Relaxed structures from a DFT study of an O vacancy near the interface of Al2O3 on In0.5Ga0.5As(110)

They can include metastable forms and reference structures, such as a clean host or a free molecule. Learned potentials proposed many of the starting structures, and made any amorphous part.

A reaction's end (Al60As54Ga30H5In24O89, charge +1), relaxed in HSE06:
262
Lattice="11.849 0 0 0 12.4576 0 0.4713 -0.3127 30.4117" pbc="T T T"
As 1.674 4.154 0.134
As 1.648 8.252 0.182
As 7.356 8.264 0.198
As 1.652 0.011 0.3
As 7.808 4.133 0.419
Ga 3.121 6.217 0.482
Ga 9.065 1.902 0.657
Ga 8.891 6.452 0.668
Ga 8.949 10.015 0.744
Ga 2.749 10.322 0.814
As 7.749 12.275 0.834
Ga 2.792 2.128 0.861
H 8.582 12.287 2.103
In 0.249 4.149 2.345
In 0.297 8.235 2.432
In 6.137 4.184 2.504
As 10.461 6.213 2.55
In 6.075 8.233 2.487
In 0.192 12.383 2.487
As 4.486 2.136 2.627
As 10.513 2.052 2.618
As 4.463 6.184 2.579
As 4.429 10.282 2.606
As 10.481 10.261 2.641
In 5.868 12.417 2.711
As 1.754 -0.034 4.618
Ga 9.038 2.045 4.642
As 1.72 4.142 4.568
As 7.696 4.132 4.614
Ga 9.071 6.211 4.632
As 1.767 8.242 4.613
As 7.668 8.269 4.589
As 7.637 -0.03 4.673
Ga 3.093 2.078 4.694
Ga 3.154 6.178 4.657
Ga 3.098 10.333 4.689
Ga 9.033 10.341 4.664
In 0.165 -0.019 6.696
As 10.413 2.047 6.71
As 4.492 2.06 6.75
In 0.154 4.128 6.665
In 6.105 4.127 6.705
As 4.507 6.194 6.723
As 10.414 6.203 6.718
In 0.151 8.279 6.668
In 6.1 8.269 6.691
As 4.511 10.352 6.717
As 10.415 10.364 6.721
In 6.089 -0.016 6.782
As 1.757 -0.015 8.786
As 7.694 -0.009 8.848
Ga 3.117 2.07 8.815
Ga 9.066 2.061 8.794
As 1.745 4.138 8.764
As 7.696 4.13 8.796
Ga 3.116 6.214 8.762
Ga 9.062 6.21 8.801
As 1.749 8.293 8.751
As 7.703 8.287 8.775
Ga 3.125 10.364 8.757
Ga 9.06 10.372 8.795
As 4.514 6.213 10.808
In 0.176 8.308 10.84
In 6.108 8.283 10.845
As 4.535 10.37 10.789
In 0.178 -0.01 10.874
In 6.094 0.008 10.923
As 4.494 2.068 10.899
As 10.433 2.073 10.873
In 0.19 4.136 10.869
In 6.102 4.138 10.871
As 10.445 6.214 10.885
As 10.415 10.377 10.875
Ga 9.041 2.09 12.926
As 1.823 4.14 12.939
Ga 3.166 6.225 12.855
As 1.82 8.313 12.885
As 7.678 8.278 12.95
Ga 3.22 10.384 12.854
Ga 8.98 10.402 12.902
As 1.798 -0.039 12.956
As 7.66 0.047 13.027
Ga 3.169 2.045 12.997
As 7.67 4.173 12.985
Ga 9.071 6.231 12.954
As 4.725 10.481 14.826
In 11.885 -0.067 14.892
As 10.508 2.109 14.935
In 12.017 8.409 14.9
In 0.233 4.161 14.995
As 4.43 6.24 14.978
As 10.503 6.248 15.021
In 6.088 8.274 15.033
As 10.306 10.336 14.967
As 4.546 2.036 15.123
In 6.038 4.154 15.056
In 6.381 0.056 15.35
Ga 2.664 6.451 16.694
Ga 3.244 10.488 16.71
As 1.709 -0.014 16.929
Ga 2.88 2.15 16.939
As 7.914 3.919 16.946
Ga 9.055 6.078 17.014
As 1.608 8.633 17.033
Ga 9.103 10.252 17.148
Ga 9.562 1.93 17.203
As 7.618 8.116 17.194
As 1.489 4.294 17.304
As 7.937 0.043 17.517
H 4.184 10.705 17.997
H 7.155 4.025 18.249
O 3.566 6.603 18.356
O 10.803 2.772 18.472
H 0.758 9.828 18.542
O 3.549 1.54 18.883
O 9.961 5.521 18.895
Al 10.761 11.176 19.042
O 10.649 0.368 19.083
Al 11.311 4.395 19.13
Al 2.314 0.315 19.206
O 5.01 4.081 19.189
O 0.579 10.477 19.318
Al 3.79 5.266 19.439
Al 3.794 7.811 19.603
Al 6.938 8.398 19.624
O 5.061 9.015 19.557
O 7.953 9.823 19.704
Al 9.618 9.016 19.75
O 8.642 7.597 19.913
Al 11.198 1.744 19.963
O 6.191 11.571 20.043
Al 4.059 2.723 20.06
O 2.769 4.065 20.246
O 3.041 11.281 20.184
O 1.167 1.236 20.284
Al 8.968 5.98 20.285
Al 4.764 10.624 20.263
O 0.673 5.633 20.419
O 2.22 8.297 20.366
O 5.941 2.306 20.483
Al 6.24 4.012 20.466
Al 1.82 10.029 20.5
O 7.321 5.369 20.604
O 4.472 6.493 20.56
O 11.159 8.408 20.689
O 10.013 10.644 20.703
Al 6.278 0.666 20.776
O 10.95 3.54 20.751
Al 7.991 11.169 20.754
Al 0.708 7.315 20.921
O 8.009 0.481 21.109
O 6.59 7.945 21.396
Al 1.631 4.556 21.509
O 10.659 1.147 21.689
O 3.525 2.135 21.701
Al 5.88 6.308 21.651
Al 1.85 1.72 21.834
O 5.38 4.491 21.942
O 9.806 5.866 21.883
Al 11.083 9.877 21.964
O 4.877 10.196 22.049
O 5.183 0.394 22.071
O 1.098 9.987 22.092
Al 8.996 1.359 22.222
Al 10.201 4.135 22.253
O 7.681 10.464 22.384
O 1.111 3.137 22.525
Al 6.351 9.264 22.536
O 8.724 3.089 22.6
O 2.563 5.405 22.731
O 0.515 7.046 22.719
O 1.378 0.444 22.988
Al 4.79 1.951 23.028
Al 10.576 7.099 23.013
Al 11.428 0.37 23.073
O 5.144 6.563 23.217
O 10.356 8.827 23.189
Al 4.693 11.591 23.229
O 10.954 11.191 23.257
Al 4.258 5.007 23.366
O 8.903 0.4 23.706
O 11.116 4.338 23.731
Al 1.897 9.659 23.685
O 2.817 8.168 23.799
O 6.41 1.928 23.897
Al 1.905 6.593 23.928
Al 7.9 11.362 23.952
Al 7.569 3.251 24.111
O 4.236 3.395 24.073
O 3.147 10.873 24.123
O 4.044 0.702 24.162
O 6.035 8.741 24.167
O 6.198 11.654 24.167
Al 0.432 2.949 24.324
O 11.146 1.508 24.379
Al 4.446 7.641 24.41
Al 2.305 0.532 24.515
O 6.928 4.72 24.632
O 10.073 6.656 24.625
Al 10.654 10.007 24.588
O 3.51 6.018 24.914
O 0.636 9.677 24.88
O 8.81 10.241 24.943
O 2.027 2.206 24.969
Al 9.461 1.234 25.231
Al 5.942 0.608 25.288
O 8.789 2.873 25.347
Al 11.191 5.294 25.277
O 0.846 6.373 25.397
Al 3.653 2.767 25.605
O 7.677 0.413 25.943
O 12.052 3.803 25.876
Al 6.493 8.482 25.88
O 7.472 6.99 26.045
Al 3.28 10.997 25.974
O 2.01 -0.236 26.057
O 4.762 8.147 26.124
Al 9.221 6.996 26.153
O 4.977 1.774 26.341
Al 6.812 5.277 26.259
O 4.893 11.449 26.283
O 10.722 10.292 26.354
Al 3.722 5.592 26.642
O 2.941 3.966 26.75
O 10.142 5.612 26.762
O 2.469 9.676 26.803
Al 0.604 9.929 26.757
Al 8.933 10.067 26.774
O 10.037 1.368 26.88
O 7.085 9.788 26.901
O 5.321 5.395 27.018
Al 8.94 3.021 27.149
Al 1.128 6.796 27.146
Al 1.277 3.643 27.284
O 9.402 8.341 27.27
O 2.846 6.939 27.438
O 7.682 4.277 27.469
Al 3.681 8.543 27.52
O 12.1 8.259 27.571
Al 7.889 0.31 27.713
Al 5.716 10.712 27.672
O 0.906 1.943 27.832
Al 1.723 0.283 27.856
O 0.689 5.251 27.952
O 0.453 11.424 27.956
O 9.031 11.43 27.97
Al 4.932 1.186 28.088
O 3.37 0.518 28.228
Al 11.044 1.818 28.232
O 6.248 -0.151 28.279
O 7.994 1.96 28.257
O 10.364 3.47 28.299
Al 10.803 5.179 28.349
O 4.687 9.573 28.459
Al 10.616 8.23 28.609
Al 10.679 11.452 28.78
Al 6.918 3.292 28.854
O 5.399 2.541 29.034
O 10.474 6.584 29.339
O 10.663 0.677 29.494
O 10.549 9.786 29.48
H 4.67 5.913 29.743
